formula; symmetry; case; theory; remark; result
hydroxylated monoclinic HfO2(-111), with 2.3 terminal OH and 2.3 bridging OH per nm²; -; "surface O atom (bonded to 3 Hf, and to Ge of the adsorbate; 1.0 Å below the adsorbate-free surface's top heavy atom) beside intact adsorbed GeCl4, coverage 0.76 per nm²"; r2SCAN on r2SCAN+rVV10 geometries; at best metastable, as a reacted form is lower; "Bader charge of O (ground state) -1.34 e; Bader charge of O (with the core hole, counting its charge) -0.83 e"
quartz (SiO2); P3221; defect pair of interstitial potassium and a substitutional zirconium impurity at the silicon site (K_i–Zr_Si), charge +1, atom: O with 1 Si at 1.61 Å, 1 Zr at 1.96 Å and 1 K at 2.96 Å, 2.0 Å from the defect; DFT (r2SCAN); -; "Bader charge of O (ground state) -1.45 e; change in the Bader charge of O (from the perfect crystal) 0.17 e"
monoclinic ZrO2; P21/c; Cl on O's site next to La on Zr's site, charge +2, on the O site with 3 Zr at 2.05 to 2.16 Å; DFT (r2SCAN); -; "Bader charge of O (one atom 2.0 Å from the defect's centre) -0.99 e; Bader charge of O (mean over 2 atoms 2.5 Å from the defect's centre) -1.33 e; Bader charge of O (one atom 2.7 Å from the defect's centre) -1.35 e; Bader charge of Zr (one atom 2.9 Å from the defect's centre) 2.59 e; Bader charge of Zr (one atom 3.0 Å from the defect's centre) 2.62 e; Bader charge of O (one atom 3.1 Å from the defect's centre, the lower in value of 2 sorts there) -1.34 e"
hydroxylated α-Al2O3(0001) (15.3 bridging OH/nm²); -; "O atom (in a molecule with no bond to the surface; bonded to C and Ir; one of 6 alike) of intact adsorbed Ir(acac)3, coverage 0.73 per nm²"; r2SCAN on r2SCAN+rVV10 geometries; -; "Bader charge of O (ground state) -1.11 e; Bader charge of O (with the core hole, counting its charge) -0.69 e; adsorbate's gain of Bader electrons with the core hole (which overstates the charge transfer) 0.05"